DFT (r2SCAN) predicts that ordered CuBSe0.5S1.5 in P2221 has a density of 4.56 g/cm³ and a cohesive energy of 4.32 eV/atom.
optB86b-vdW predicts that Sb(NH3)Cl5 in Cm has a density of 2.26 g/cm³ and an energy above competing phases of 226 meV/atom.
DFT (r2SCAN) predicts that NaVO3 in R-3c has a density of 4.02 g/cm³ and a cohesive energy of 5.20 eV/atom. In experiments on NaVO3 (β, metamunirite, Pnma), the density is 2.877 g/cm³ (synthetic, specific gravity).
r2SCAN+rVV10 predicts that HgAl2S4 in Fd-3m has a density of 4.67 g/cm³, an energy above competing phases of -17 meV/atom and a cohesive energy of 3.92 eV/atom. Experiment gives HgAl2S4 (Fd-3m) a density of 4.68 g/cm³ (spinel, metastable high-pressure phase, X-ray density).
DFT (r2SCAN) predicts that Ba2GeP4 in I-42d has a density of 4.15 g/cm³, an energy above competing phases of -3 meV/atom and a cohesive energy of 3.94 eV/atom.
rev-vdW-DF2 predicts that CdInS2Cl in P3m1 (treated as non-magnetic) has a density of 4.71 g/cm³.
DFT (r2SCAN) predicts that SrOs2P2 in I4/mmm has a density of 9.41 g/cm³, an energy above competing phases of -73 meV/atom, a cohesive energy of 5.72 eV/atom and a states at Fermi level of 0.35 per eV per atom.
DFT (PBE) gives MnCrO4 in Cmcm a density of 3.81 g/cm³, an energy above competing phases of 38 meV/atom, a cohesive energy of 5.17 eV/atom and a states at Fermi level of 0.06 per eV per atom.